First-principles data

When trivalent Ge center back-bonded to two Ge atoms and one O atom near the Ge(001)/SiO2 interface (0.6 Å into the Ge from interface 1, total charge 0, reaction: Ge• + HCl → Ge-Cl + H) is calculated with HISS (remark: one path at one site in one model; an end point may not be fully relaxed; may include a change elsewhere in the stack; not checked against measurements), the reaction energy from isolated reactants to isolated products is 1.71 eV.
When a Ga dangling bond (backed by three N) near the interface of SiO2 on the polar faces of GaN (0.7 Å into the GaN from interface 1, the Ga face, (0001), of GaN against SiO2, total charge 0, reaction: Ga• + H2 → Ga-H + H) is calculated with r²SCAN (remark: one path at one site in one model; not checked against measurements), the reaction energy from isolated reactants to isolated products is 1.28 eV.
We ran RPBE on a Si dangling bond (backed by three Si, a centre of the Pb family) near the interface of SiO2 on pseudomorphic Si0.75Ge0.25(110) with the in-plane lattice constant of Si (0.9 Å into the Si0.75Ge0.25 from interface 1, total charge 0, reaction: Si• + HCl → Si-Cl + H) (remark: one path at one site in one model; not checked against measurements) and found that its reaction energy from isolated reactants to isolated products is 1.33 eV.
When a Ga dangling bond (backed by two As and one O) near the interface of Al2O3 on cation-terminated In0.5Ga0.5As(001) (0.5 Å into the In0.5Ga0.5As from interface 2, the lower cation-terminated (001) face of In0.5Ga0.5As against Al2O3, total charge 0, reaction: Ga• + HF → Ga-F + H) is calculated with HSE (remark: one path at one site in one model; not checked against measurements), the reaction energy from isolated reactants to isolated products is 0.57 eV.
When a C dangling bond (backed by three Si, a C adatom over a second-layer C) near the interface of SiO2 on the polar faces of 4H-SiC (0.5 Å into the amorphous SiO2 from interface 1, the Si face, (0001), of 4H-SiC against SiO2, total charge 0, reaction: C• + HF → C-F + H) is calculated with RPBE (remark: one path at one site in one model; an end point may not be fully relaxed; not checked against measurements), the reaction energy from isolated reactants to isolated products is 1.44 eV.
We ran RPBE on a Ga dangling bond (backed by three N) near the interface of Si3N4 on the polar faces of GaN (0.6 Å into the GaN from interface 1, the Ga face, (0001), of GaN against Si3N4, total charge 0, reaction: Ga• + HF → Ga-F + H) (remark: one path at one site in one model; an end point may not be fully relaxed; not checked against measurements) and found that its reaction energy from isolated reactants to isolated products is 0.86 eV.
When a Ge dangling bond (backed by two Ge and one O) near the interface of Al2O3 on Ge(001) (0.3 Å into the Ge from interface 2, the lower (001) face of Ge against Al2O3, total charge 0, reaction: Ge• + H2 → Ge-H + H) is calculated with HSE (remark: one path at one site in one model; an end point may not be fully relaxed; not checked against measurements), the reaction energy from isolated reactants to isolated products is 1.65 eV.
When a Si dangling bond (backed by two Si and one Ge, a centre of the Pb family) near the interface of SiO2 on pseudomorphic Si0.5Ge0.5(001) with the in-plane lattice constant of Si (0.9 Å into the Si0.5Ge0.5 from interface 1, total charge 0, reaction: Si• + H2 → Si-H + H) is calculated with LC-ωPBE (remark: one path at one site in one model; the same calculation in HSE06 missed its lab check), the reaction energy from isolated reactants to isolated products is 0.95 eV.
We ran HISS on a C dangling bond back-bonded to three Si atoms near the Al2O3/4H-SiC(0001) interface (1.0 Å into the 4H-SiC from interface 2, the C face, (000-1), of 4H-SiC against Al2O3, total charge 0, reaction: C• + H2 → C-H + H) (remark: one path at one site in one model; the dangling bond's spin starts on another atom; an end point may not be fully relaxed; the same calculation in HSE06 missed its lab check) and found that its reaction energy from isolated reactants to isolated products is 0.28 eV.
We ran r2SCAN+rVV10 on a Si₂Ge≡Si• centre near the HfO2/SiO2/Si0.5Ge0.5(001) interface, Si0.5Ge0.5 pseudomorphically strained to Si (0.6 Å into the Si0.5Ge0.5 from interface 4, the lower (001) face of Si0.5Ge0.5 against SiO2, total charge 0, reaction: Si• + H2 → Si-H + H) (remark: one path at one site in one model; the same calculation in HSE06 missed its lab check) and found that its reaction energy from isolated reactants to isolated products is 1.31 eV.
We ran LC-ωPBE on a dangling bond on an N atom bonded to two Si, near Si3N4/polar-Al0.25Ga0.75N interfaces (2.7 Å into the amorphous Si3N4 from interface 1, the metal face, (0001), of Al0.25Ga0.75N against Si3N4, total charge 0, reaction: N• + H2 → N-H + H) (remark: one path at one site in one model; the dangling bond's spin starts on another atom; not checked against measurements) and found that its reaction energy from isolated reactants to isolated products is -0.43 eV.
When a threefold-coordinated Si with two Si and one O neighbours and a dangling bond, near the SiO2/Si(001) interface (model 3) (0.7 Å into the Si from interface 2, total charge 0, reaction: Si• + HF → Si-F + H) is calculated with HISS (remark: one path at one site in one model; not checked against measurements), the reaction energy from isolated reactants to isolated products is 0.21 eV.